Compound	Space group	Theory	Result
Al2CrO5	C2/c	r2SCAN+U	nearest neighbours (Al–O) 1.81 Å; nearest neighbours (Cr–O) 1.85 Å
BaInLaO4	P2_1/c	r²SCAN	electron mass (at 4° from the normal to the ab plane) 0.35 m_e; electron mass (along b) 0.43 m_e; electron mass (at 4° from a) 0.48 m_e
ScW2	Fd-3m	r²SCAN	volume 18 Å³ per atom
C2CuF6O6S2	P-1	r2SCAN+rVV10	electrons per atom (filled shells, O 2p) 4.8; band centre from the valence band top (filled shells, O 2p) -4.00 eV; electrons per atom (filled shells, F 2p) 5.2; band centre from the valence band top (filled shells, F 2p) -5.94 eV
Ag2CaF4	Cmmm	r2SCAN shifted to the HSE06 gap	onset of direct absorption at 1 per μm 4.27 eV; calculated onset above band gap 1.39 eV; onset of direct absorption at 10 per μm 4.94 eV; direct absorption at 589 nm 0.00 per μm; efficiency of an ideal solar cell 0.5 μm thick by direct absorption 0.1 %
AsHgNa	Fddd	r2SCAN+rVV10	electron mass (along c) 0.32 m_e; electron mass (along b) 0.34 m_e; electron mass (along a) 0.47 m_e
FeO4Sr2	I4/mmm	r2SCAN+U	reflectance (450 nm) 23 %; reflectance (550 nm) 18 %; reflectance (633 nm) 14 %; reflectance (650 nm) 14 %
As2Zn	I4_122	r2SCAN shifted to the HSE06 gap	refractive index at long wavelengths 3.70; electronic permittivity 13.7; refractive index at 589 nm 4.68; birefringence at long wavelengths 0.011; birefringence at 589 nm 0.002; onset of direct absorption at 1 per μm 1.61 eV
Bi2Pt3S2	C2/m	r²SCAN	mean Bader basin volume (Pt) 20.5 Å³; mean Bader basin volume (Bi) 24.9 Å³; mean Bader basin volume (S) 22.1 Å³
Si3Y2	Cmcm	r²SCAN	interband ε2 (0.5 eV) 73; interband ε2 (0.75 eV) 54; interband ε2 (1 eV) 41; interband ε2 (1.25 eV) 34; interband ε2 (1.5 eV) 24; interband ε2 (2 eV) 20
SrP6N12H4	Fmm2	r2SCAN shifted to the HSE06 gap	refractive index at 589 nm (along a) 1.91; refractive index at 589 nm (along b) 1.89; refractive index at 589 nm (along c) 1.92
As2HfP2Zr3	P3m1	r²SCAN	states at Fermi level with spin-orbit coupling 0.26 per eV per atom